First-principles data

gallium(III) antimonide, point defect Zr_Ga by DD-RSH-CAM => shortest Zr–Sb separation, defect charge +1 2.87 Å, magnitude of the Zr displacement from its lattice site for defect charge +1 2.45 Å, shortest Zr–Ga separation, defect charge 0 2.83 Å, magnitude of the Zr displacement from its lattice site for defect charge 0 2.45 Å, shortest Zr–Ga separation, defect charge -1 2.83 Å, magnitude of the Zr displacement from its lattice site for defect charge -1 2.46 Å
surface reaction between RuOF₄* and BH₂* giving RuOF₃* and BH₂F* on ruthenium (0001) by harmonic transition-state theory on r²SCAN+rVV10//rev-vdW-DF2 (remark: the same calculation in rev-vdW-DF2 missed its lab check on barriers; a bond is so stretched that an adsorbate may be little more than its pieces) => log10 of the reverse rate coefficient in s⁻¹ per surface site at 300 °C, for unit coverages of the reacting species -6.5
bare a-InGaZnO₄ surface, N atom (bonded to 2 C and Hf, and to Zn of the surface) of intact adsorbed Hf(NMe2)4, adsorbed at an areal density of 0.86/nm² by PBEsol ΔSCF on r²SCAN+rVV10 geometries (remark: its lab check passed, but had no case like this; one small patch, and a learned potential made the glass; partly dissociated, with a bond stretched by over 18%) => N 1s core-level binding energy (CLBE, from the surface's pre-adsorption vacuum level, aligned to one measured peak) 404.48 eV
bimolecular gas-phase exchange VCl₄ + Al(CH₃)₃ → V(CH₃)Cl₃ + Al(CH₃)₂Cl by ωB97X-D3(BJ) => transition-state entropy at 298 K and 1 bar (relative to the separated reactants, doublet path) -179.2 J/(mol K), zero-point contribution to the transition-state enthalpy (relative to the separated reactants, doublet path) 5.6 kJ/mol
I41/amd TiO₂ (anatase) as a freestanding (100) slab 8 cation layers thick, 2×1 in-plane cell, uptake of 2 NH₃ per face per 72 Å² by r²SCAN+rVV10 (remark: not checked against measurements) => interlayer relaxation between cation layers 1 and 2 relative to the bulk (numbered from the surface, averaged over both faces) -7.2 %, interlayer relaxation between cation layers 2 and 3 relative to the bulk (numbered from the surface, averaged over both faces) 6.8 %, interlayer relaxation between cation layers 3 and 4 relative to the bulk (numbered from the surface, averaged over both faces) -4.3 %, interlayer relaxation between cation layers 4 and 5 relative to the bulk (numbered from the surface, averaged over both faces) 4.3 %
rocksalt-structured AlN with 25% of its cation sites taken by Mg and 12.5% by Ta, zero pressure, one Al₃₀Mg₁₂Ta₆N₄₈ SQS by HSE06 on r²SCAN+rVV10 geometries (remark: this method missed its lab check) => calculated band-gap energy (counting any defect levels) 2.36 eV
free pair of neutral cadmium and rhenium atoms, lowest electronic state found, interaction energy divided by the bare nuclear Coulomb repulsion by scalar-relativistic r²SCAN (remark: not checked against measurements) => φ(r = 0.4 Å) 0.0618, φ(r = 0.45 Å) 0.0481, φ(r = 0.5 Å) 0.0379, φ(r = 0.6 Å) 0.0247, φ(r = 0.7 Å) 0.0165, φ(r = 0.8 Å) 0.0111
amorphous 1:3:6 indium-gallium-zinc oxide, Zn atom (bonded to 5 O; to 4 O without the defect; 3.84 Å from the defect) at interstitial H (charge -1; as a hydroxyl; nearest metals Zn at 2.4 Å, Zn at 2.5 Å, Zn at 2.6 Å, Ga at 2.6 Å and Zn at 3.0 Å) by HSE06 on r²SCAN geometries (remark: such values missed their lab check; a learned potential made the glass; metals trap two of the electrons, and in HSE06 such forms are almost never as stable as charge +1; includes a lasting rearrangement of the glass) => zinc-67 quadrupolar coupling C_Q 31.7 MHz
Ti(CH₂)(CH₃)* → Ti(CH₃)* + CH₂* on the Si-terminated TiSi(210) surface (b < c < a) by harmonic transition-state theory on RPBE//rev-vdW-DF2 => log10(k_1/s⁻¹), forward step, T = 200 °C 5.3, log10(k_1/s⁻¹), forward step, T = 300 °C 6.6, log10(k_1/s⁻¹), forward step, T = 400 °C 7.6, log10 of the reverse rate coefficient in s⁻¹ per surface site at 300 °C, for unit coverages of the reacting species 10.1
Mo [Im-3m], Br migration by the interstitial mechanism by r²SCAN+rVV10 + harmonic transition-state theory on rescaled r²SCAN geometries and vibrations (remark: not checked against measurements; the small cell strains the interstitial, raising its energy; the small cell strains the saddle, raising its energy; rough, as the barrier is comparable to kT; most of the impurity would be trapped at vacancies, so a measured diffusivity would be lower) => log₁₀ D (D in m²/s) at 100 °C -8.5, log₁₀ D (D in m²/s) at 400 °C -8.3, log₁₀ D (D in m²/s) at 800 °C -8.2, Arrhenius activation energy E_a of diffusion at 400 °C 0.03 eV, common logarithm of the diffusion frequency factor D₀ in m²/s at 400 °C -8.1
aqueous [Au(NH3)2(OH)(H2O)]²⁺, square planar, singlet by B3LYP-D4/C-PCM with 12 explicit outer waters => Au–NH₃ distance (mean) 2.052 Å, ⟨r(Au–O_OH)⟩ 1.976 Å, average Au–O_w bond distance 2.040 Å, number of H-bonds donated to outer-shell waters 9, H-bond count with outer waters (solute as acceptor) 3
amorphous HfO2 with 6.7 OH per nm², reaction [C6H5N]H* + Hf(NEtMe)4 → [C6H5N]Hf(NEtMe)3* + HNEtMe (Hf(NEtMe)4 = tetrakis(ethylmethylamido)hafnium) at a full inhibitor layer of aniline (bound by aniline + OH* → C6H6N* + H2O; 4.2 per nm²), less one molecule per cell,, 1.19 nm² cell, gas at 10 Pa by transition-state theory on r²SCAN+rVV10 (remark: not checked against measurements; crowded by its periodic images; one patch of a glass that a learned potential made; with estimated vibrations) => Arrhenius parameter E_a for the rate constant from the adsorbed state at 250 °C 1.05 eV, log10 A (s⁻¹), reaction from the adsorbed state, 250 °C 12.9, log k (base 10, k in s⁻¹) for the surface reaction from the adsorbed state at 250 °C 2.8